We ran r²SCAN on RhTi (Cmcm, no. 63) (same cell size and shape as VRh) and found that its mean nearest-neighbour (NN) spacing is 2.574 Å and its mean first-shell distance ⟨R⟩ for the Ti site is 2.656 Å.

When In₂Ba₃O₆ (I4/mmm, no. 139) (shear strain of +4.5% between the [110] and [001] directions) is calculated with HSE06, the mean nearest-neighbour (NN) spacing is 2.243 Å, the min. Ba–1NN distance is 2.558 Å and the longest Ba bond length in the first coordination shell is 2.811 Å.

When AuRbSe (Cmcm, no. 63) (same cell size and shape as CsAuSe) is calculated with r²SCAN, the mean nearest-neighbour (NN) spacing is 2.808 Å and the average nearest-neighbor distance at the 13-coordinate Rb site is 3.955 Å.

We ran r²SCAN on WSi₂C₃ (Imm2, no. 44) (+1.5% [001] uniaxial strain, lateral dimensions fixed) and found that its mean nearest-neighbour (NN) spacing is 1.912 Å, its min. Si–1NN distance is 1.884 Å and its longest Si bond length in the first coordination shell is 1.913 Å.